First-principles data

As measured, BAs (zincblende, F-43m) at ambient pressure has a band gap of 1.82 eV. When w-BAs (8 GPa) is calculated with DD-RSH-CAM, the calculated VBM–CBM gap is 1.75 eV.